DFT results

amorphous zirconium hafnium aluminum oxynitride (Zr0.4Hf0.39Al0.21O1.703N0.128) was studied in r2SCAN with HSE06's shift (remark: a learned potential made the glass), where its computed optical band gap Eg from the Tauc plot equals 4.48 eV and its optical constant n at 633 nm equals 2.135. Within r2SCAN with HSE06's shift, AlYHfTaO$_x$ glass (Al:Y:Hf:Ta = 56:25:13:6) (remark: a learned potential made the glass) is found to have a computed optical band gap Eg from the Tauc plot of 5.30 eV and an optical constant n at 633 nm of 1.860. Within r2SCAN with HSE06's shift, HfAlYO$_x$ glass (Hf:Al:Y = 69:21:10) (remark: a learned potential made the glass) is found to have a computed optical band gap Eg from the Tauc plot of 5.60 eV and an optical constant n at 633 nm of 2.008. amorphous Si0.47Zr0.24Al0.23Ti0.06O1.89 was studied in r2SCAN with HSE06's shift (remark: a learned potential made the glass), where its computed optical band gap Eg from the Tauc plot equals 4.92 eV and its optical constant n at 633 nm equals 1.725. Within r2SCAN with HSE06's shift, amorphous Zr38Ti9Te53 oxide (remark: a learned potential made the glass) is found to have a computed optical band gap Eg from the Tauc plot of 3.90 eV and an optical constant n at 633 nm of 2.143. amorphous As0.39Se0.33Sb0.28 was studied in r2SCAN with HSE06's shift (remark: a learned potential made the glass; this method failed a lab check: Tauc gap, between like materials), where its computed optical band gap Eg from the Tauc plot equals 0.903 eV. Within r2SCAN with HSE06's shift, amorphous Zr0.42Ti0.31Hf0.27Ox (remark: a learned potential made the glass) is found to have a computed optical band gap Eg from the Tauc plot of 4.40 eV and an optical constant n at 633 nm of 2.201. amorphous Ta0.6Ba0.4O1.9 was studied in r2SCAN with HSE06's shift (remark: a learned potential made the glass), where its computed optical band gap Eg from the Tauc plot equals 5.09 eV and its optical constant n at 633 nm equals 1.919. amorphous silicon aluminum oxynitride (Si0.68Al0.32O1.227N0.409) was studied in r2SCAN with HSE06's shift (remark: a learned potential made the glass), where its computed optical band gap Eg from the Tauc plot equals 5.77 eV and its optical constant n at 633 nm equals 1.669. amorphous Hf70La30 oxynitride with 50% N was studied in r2SCAN with HSE06's shift (remark: a learned potential made the glass), where its computed optical band gap Eg from the Tauc plot equals 3.24 eV and its optical constant n at 633 nm equals 2.449. amorphous hafnium aluminum zirconium oxynitride (Hf0.79Al0.12Zr0.09O1.387N0.369) was studied in r2SCAN with HSE06's shift (remark: a learned potential made the glass), where its computed optical band gap Eg from the Tauc plot equals 3.80 eV and its optical constant n at 633 nm equals 2.245. amorphous La0.75Hf0.25O1.63 was studied in r2SCAN with HSE06's shift (remark: a learned potential made the glass), where its computed optical band gap Eg from the Tauc plot equals 5.15 eV and its optical constant n at 633 nm equals 2.079. amorphous Si0.48Se0.32As0.2 was studied in r2SCAN with HSE06's shift (remark: a learned potential made the glass; this method failed a lab check: Tauc gap, between like materials), where its computed optical band gap Eg from the Tauc plot equals 1.91 eV. Within r2SCAN with HSE06's shift, amorphous Al59Ti41 oxide (remark: a learned potential made the glass) is found to have a computed optical band gap Eg from the Tauc plot of 4.22 eV and an optical constant n at 633 nm of 2.000. Within r2SCAN with HSE06's shift, amorphous aluminum silicon oxynitride (Al0.65Si0.35O0.803N0.581) (remark: a learned potential made the glass) is found to have a computed optical band gap Eg from the Tauc plot of 4.98 eV and an optical constant n at 633 nm of 1.818. amorphous Y0.8Ti0.2Ox was studied in r2SCAN with HSE06's shift (remark: a learned potential made the glass), where its computed optical band gap Eg from the Tauc plot equals 4.62 eV and its optical constant n at 633 nm equals 2.075. amorphous Ge0.4Se0.38Te0.22 was studied in r2SCAN with HSE06's shift (remark: a learned potential made the glass; this method failed a lab check: Tauc gap, between like materials), where its computed optical band gap Eg from the Tauc plot equals 0.707 eV. amorphous Al0.51Ba0.39Mg0.1O1.26 was studied in r2SCAN with HSE06's shift (remark: a learned potential made the glass), where its computed optical band gap Eg from the Tauc plot equals 5.06 eV and its optical constant n at 633 nm equals 1.725. amorphous Ta0.59Al0.18Zr0.18Si0.05O2.21 was studied in r2SCAN with HSE06's shift (remark: a learned potential made the glass), where its computed optical band gap Eg from the Tauc plot equals 4.83 eV and its optical constant n at 633 nm equals 2.029. amorphous Hf0.63La0.37O1.81 was studied in r2SCAN with HSE06's shift (remark: a learned potential made the glass), where its computed optical band gap Eg from the Tauc plot equals 5.49 eV and its optical constant n at 633 nm equals 2.070. amorphous Hf55Zr45 oxide was studied in r2SCAN with HSE06's shift (remark: a learned potential made the glass), where its computed optical band gap Eg from the Tauc plot equals 5.24 eV and its optical constant n at 633 nm equals 2.126. amorphous Se0.54S0.27Ge0.19 was studied in r2SCAN with HSE06's shift (remark: a learned potential made the glass; this method failed a lab check: Tauc gap, between like materials), where its computed optical band gap Eg from the Tauc plot equals 1.97 eV. amorphous Ti65Nb35 oxide was studied in r2SCAN with HSE06's shift (remark: a learned potential made the glass), where its computed optical band gap Eg from the Tauc plot equals 4.03 eV and its optical constant n at 633 nm equals 2.369. amorphous Hf0.59Ta0.22Al0.19O2.02 was studied in r2SCAN with HSE06's shift (remark: a learned potential made the glass), where its computed optical band gap Eg from the Tauc plot equals 4.93 eV and its optical constant n at 633 nm equals 2.053. amorphous Te0.52S0.26Sn0.12Sb0.1 was studied in r2SCAN with HSE06's shift (remark: a learned potential made the glass; this method failed a lab check: Tauc gap, between like materials), where its computed optical band gap Eg from the Tauc plot equals 0.358 eV. Within r2SCAN with HSE06's shift, amorphous Hf0.3Zr0.3Ta0.28La0.12O2.08 (remark: a learned potential made the glass) is found to have a computed optical band gap Eg from the Tauc plot of 5.03 eV and an optical constant n at 633 nm of 2.095. amorphous Ta0.63Hf0.37O2.31 was studied in r2SCAN with HSE06's shift (remark: a learned potential made the glass), where its computed optical band gap Eg from the Tauc plot equals 4.77 eV and its optical constant n at 633 nm equals 2.086. amorphous Te0.65Sb0.19As0.09Se0.07 was studied in r2SCAN with HSE06's shift (remark: a learned potential made the glass; this method failed a lab check: Tauc gap, between like materials), where its computed optical band gap Eg from the Tauc plot equals 0.632 eV. Within r2SCAN with HSE06's shift, amorphous Ta0.65Sc0.35O2.15 (remark: a learned potential made the glass) is found to have a computed optical band gap Eg from the Tauc plot of 4.82 eV and an optical constant n at 633 nm of 2.129. amorphous Ta0.42Al0.39Hf0.19O2.02 was studied in r2SCAN with HSE06's shift (remark: a learned potential made the glass), where its computed optical band gap Eg from the Tauc plot equals 4.92 eV and its optical constant n at 633 nm equals 1.955. Within r2SCAN with HSE06's shift, amorphous hafnium zirconium oxide (Zr/(Hf+Zr) = 0.43) (remark: a learned potential made the glass) is found to have a computed optical band gap Eg from the Tauc plot of 5.18 eV and an optical constant n at 633 nm of 2.161. amorphous Ti50Y50 oxide was studied in r2SCAN with HSE06's shift (remark: a learned potential made the glass), where its computed optical band gap Eg from the Tauc plot equals 4.38 eV and its optical constant n at 633 nm equals 2.170.